{"compound": "isolated neutral N–Hf diatomic system", "system": "spin-polarized (unrestricted), lowest state found", "method": "scalar-relativistic r²SCAN", "twice the total spin projection (2S_z) at 1.2 Å": 1, "twice the total spin projection (2S_z) at 1.3 Å": 1, "twice the total spin projection (2S_z) at 1.4 Å": 1, "twice the total spin projection (2S_z) at 1.5 Å": 1}
{"compound": "isolated neutral Si–Cs diatomic system", "system": "spin-polarized (unrestricted), lowest state found", "method": "scalar-relativistic r²SCAN", "twice the total spin projection (2S_z) at 1.2 Å": 1, "twice the total spin projection (2S_z) at 1.3 Å": 1, "twice the total spin projection (2S_z) at 1.4 Å": 1, "twice the total spin projection (2S_z) at 1.5 Å": 1, "twice the total spin projection (2S_z) at 1.6 Å": 1, "twice the total spin projection (2S_z) at 1.8 Å": 1}
{"compound": "an isolated pair of neutral Ru and Os atoms", "system": "lowest electronic state found, spin-unrestricted", "method": "scalar-relativistic PBE0", "remark": "unlike r2SCAN's", "twice the total spin projection (2S_z) at 1.6 Å": 0.00, "twice the total spin projection (2S_z) at 1.8 Å": 0.00}
{"compound": "isolated neutral Ne–Cs diatomic system", "system": "spin-polarized (unrestricted), lowest state found", "method": "scalar-relativistic Hartree-Fock", "remark": "the basis may hold a barely bound electron too tightly; unlike r2SCAN's", "twice the total spin projection (2S_z) at 0.35 Å": 3}
{"compound": "an isolated pair of neutral V atoms", "system": "lowest electronic state found, spin-unrestricted", "method": "scalar-relativistic LDA", "remark": "unlike r2SCAN's", "twice the total spin projection (2S_z) at 1.3 Å": 0.00}
{"compound": "isolated neutral Zn–Ru diatomic system", "system": "spin-polarized (unrestricted), lowest state found", "method": "scalar-relativistic r²SCAN", "twice the total spin projection (2S_z) at 0.3 Å": 0.00, "twice the total spin projection (2S_z) at 0.35 Å": 0.00, "twice the total spin projection (2S_z) at 0.4 Å": 2, "twice the total spin projection (2S_z) at 0.45 Å": 0.00, "twice the total spin projection (2S_z) at 0.5 Å": 0.00, "twice the total spin projection (2S_z) at 0.6 Å": 0.00}
{"compound": "an isolated pair of neutral Al and Zr atoms", "system": "lowest electronic state found, spin-unrestricted", "method": "scalar-relativistic ωB97M-V", "remark": "unlike r2SCAN's", "twice the total spin projection (2S_z) at 1.1 Å": 1}
{"compound": "an isolated pair of neutral Ti and Sb atoms", "system": "lowest electronic state found, spin-unrestricted", "method": "scalar-relativistic ωB97M-V", "remark": "unlike r2SCAN's", "twice the total spin projection (2S_z) at 1.5 Å": 1, "twice the total spin projection (2S_z) at 1.8 Å": 1}
{"compound": "an isolated pair of neutral Ba and Os atoms", "system": "lowest electronic state found, spin-unrestricted", "method": "scalar-relativistic ωB97M-V", "remark": "unlike r2SCAN's", "twice the total spin projection (2S_z) at 0.8 Å": 2}
{"compound": "isolated neutral K–Y diatomic system", "system": "spin-polarized (unrestricted), lowest state found", "method": "scalar-relativistic MP2", "remark": "unlike r2SCAN's", "twice the total spin projection (2S_z) at 0.6 Å": 0.00, "twice the total spin projection (2S_z) at 0.9 Å": 0.00, "twice the total spin projection (2S_z) at 1 Å": 0.00, "twice the total spin projection (2S_z) at 1.2 Å": 2, "twice the total spin projection (2S_z) at 1.3 Å": 2}
{"compound": "an isolated pair of neutral Nb and Lu atoms", "system": "lowest electronic state found, spin-unrestricted", "method": "scalar-relativistic PBE0", "remark": "unlike r2SCAN's", "twice the total spin projection (2S_z) at 1.4 Å": 2, "twice the total spin projection (2S_z) at 1.5 Å": 2, "twice the total spin projection (2S_z) at 1.6 Å": 2, "twice the total spin projection (2S_z) at 1.8 Å": 2}
{"compound": "an isolated pair of neutral V and Os atoms", "system": "lowest electronic state found, spin-unrestricted", "method": "scalar-relativistic r²SCAN", "twice the total spin projection (2S_z) at 1.3 Å": 1, "twice the total spin projection (2S_z) at 1.4 Å": 1, "twice the total spin projection (2S_z) at 1.5 Å": 1, "twice the total spin projection (2S_z) at 1.6 Å": 1}
{"compound": "isolated neutral Cr–Nb diatomic system", "system": "spin-polarized (unrestricted), lowest state found", "method": "scalar-relativistic r²SCAN", "twice the total spin projection (2S_z) at 0.25 Å": 1, "twice the total spin projection (2S_z) at 0.3 Å": 3, "twice the total spin projection (2S_z) at 0.35 Å": 3, "twice the total spin projection (2S_z) at 0.4 Å": 3, "twice the total spin projection (2S_z) at 0.45 Å": 3, "twice the total spin projection (2S_z) at 0.5 Å": 1}
{"compound": "an isolated pair of neutral Rh and Ta atoms", "system": "lowest electronic state found, spin-unrestricted", "method": "scalar-relativistic r²SCAN", "twice the total spin projection (2S_z) at 1 Å": 2, "twice the total spin projection (2S_z) at 1.1 Å": 2, "twice the total spin projection (2S_z) at 1.3 Å": 2, "twice the total spin projection (2S_z) at 1.4 Å": 2, "twice the total spin projection (2S_z) at 1.5 Å": 2, "twice the total spin projection (2S_z) at 1.6 Å": 2}
{"compound": "isolated neutral Mg–W diatomic system", "system": "spin-polarized (unrestricted), lowest state found", "method": "scalar-relativistic r²SCAN", "twice the total spin projection (2S_z) at 1.3 Å": 2, "twice the total spin projection (2S_z) at 1.8 Å": 6, "twice the total spin projection (2S_z) at 2 Å": 6, "twice the total spin projection (2S_z) at 2.2 Å": 6, "twice the total spin projection (2S_z) at 2.4 Å": 6, "twice the total spin projection (2S_z) at 2.6 Å": 6}
{"compound": "isolated neutral Na–Si diatomic system", "system": "spin-polarized (unrestricted), lowest state found", "method": "scalar-relativistic ωB97M-V", "remark": "unlike r2SCAN's", "twice the total spin projection (2S_z) at 1.4 Å": 1, "twice the total spin projection (2S_z) at 1.5 Å": 1}
{"compound": "isolated neutral Nb–Sn diatomic system", "system": "spin-polarized (unrestricted), lowest state found", "method": "scalar-relativistic r²SCAN", "twice the total spin projection (2S_z) at 0.35 Å": 3, "twice the total spin projection (2S_z) at 0.4 Å": 3, "twice the total spin projection (2S_z) at 0.45 Å": 3, "twice the total spin projection (2S_z) at 0.5 Å": 7, "twice the total spin projection (2S_z) at 0.6 Å": 1, "twice the total spin projection (2S_z) at 0.7 Å": 1}
{"compound": "isolated neutral Ba–Lu diatomic system", "system": "spin-polarized (unrestricted), lowest state found", "method": "scalar-relativistic LDA", "remark": "unlike r2SCAN's", "twice the total spin projection (2S_z) at 0.5 Å": 3, "twice the total spin projection (2S_z) at 1.3 Å": 1, "twice the total spin projection (2S_z) at 1.4 Å": 3, "twice the total spin projection (2S_z) at 1.5 Å": 3, "twice the total spin projection (2S_z) at 2.2 Å": 1}
{"compound": "an isolated pair of neutral As and Ba atoms", "system": "lowest electronic state found, spin-unrestricted", "method": "scalar-relativistic MP2", "remark": "unlike r2SCAN's", "twice the total spin projection (2S_z) at 0.7 Å": 1}
{"compound": "isolated neutral He–Ge diatomic system", "system": "spin-polarized (unrestricted), lowest state found", "method": "scalar-relativistic r²SCAN", "twice the total spin projection (2S_z) at 0.3 Å": 2, "twice the total spin projection (2S_z) at 0.35 Å": 2, "twice the total spin projection (2S_z) at 0.4 Å": 2, "twice the total spin projection (2S_z) at 0.45 Å": 2, "twice the total spin projection (2S_z) at 0.5 Å": 2, "twice the total spin projection (2S_z) at 0.6 Å": 2}
{"compound": "isolated neutral Rh–Bi diatomic system", "system": "spin-polarized (unrestricted), lowest state found", "method": "scalar-relativistic MP2", "remark": "unlike r2SCAN's", "twice the total spin projection (2S_z) at 1.5 Å": 0.00, "twice the total spin projection (2S_z) at 2.4 Å": 0.00}
{"compound": "isolated neutral F–V diatomic system", "system": "spin-polarized (unrestricted), lowest state found", "method": "scalar-relativistic MP2", "remark": "unlike r2SCAN's", "twice the total spin projection (2S_z) at 0.5 Å": 2, "twice the total spin projection (2S_z) at 1.3 Å": 2}
{"compound": "an isolated pair of neutral P and Xe atoms", "system": "lowest electronic state found, spin-unrestricted", "method": "scalar-relativistic LDA", "remark": "unlike r2SCAN's", "twice the total spin projection (2S_z) at 0.35 Å": 1}
{"compound": "isolated neutral Br–Kr diatomic system", "system": "spin-polarized (unrestricted), lowest state found", "method": "scalar-relativistic r²SCAN", "twice the total spin projection (2S_z) at 0.7 Å": 1, "twice the total spin projection (2S_z) at 0.8 Å": 1, "twice the total spin projection (2S_z) at 0.9 Å": 1, "twice the total spin projection (2S_z) at 1 Å": 1, "twice the total spin projection (2S_z) at 1.1 Å": 1, "twice the total spin projection (2S_z) at 1.2 Å": 1}